{"formula": "InCu2ScO4", "sg": "No. 164", "xc": "HSE", "theoretical band gap [eV]": 2.1}
{"formula": "SrPbTi2O6", "sg": "P4/mmm", "experimental value": "Pb0.5Sr0.5TiO3 (alloy): optical gap = 3.55 eV (film)", "xc": "PBEsol0", "theoretical band gap [eV]": 3.9}
{"formula": "TiZrHf2O8", "sg": "No. 111", "xc": "GGA-PBE", "theoretical band gap [eV]": 3.5}
{"formula": "Ga2Tl2SSe3", "sg": "No. 156", "xc": "rev-vdW-DF2", "remark": "doubtful: the gap is so narrow that the bands may be crossed or inverted", "theoretical band gap [eV]": 0.1}